Simulation summary

Crystal & Space group & Case & Functional & Remark & Result \\
\hline
CaAg2Ga & R-3m & - & r²SCAN & - & density of states within about 0.2 eV of the Fermi level 0.359 states/eV per atom; mean Fermi velocity 8.802 10⁵ m/s \\
Mg4Pd2Sn5 & P2/m & Sb substituting for Sn (site 2 of 3), 1 in 15 & r²SCAN & doubtful: the cells may differ in a second way, such as a distortion that only some of them made, so their differences needn't come from the stated change & density of states within about 0.4 eV of the Fermi level 0.374 states/eV per atom \\
RuTaHf2 & P4/mmm, no. 123 & - & r2SCAN+SOC & - & density of states within about 0.4 eV of the Fermi level 0.817 states/eV per atom \\
Cu5Pt7 & C2/m, no. 12 & - & r²SCAN & - & lattice constant a 4.655 Å; lattice constant b 8.128 Å; lattice constant c 8.962 Å; density 16.76 g/cm³; mean distance to the nearest neighbour 2.658 Å; β of the conventional cell 100.3 ° \\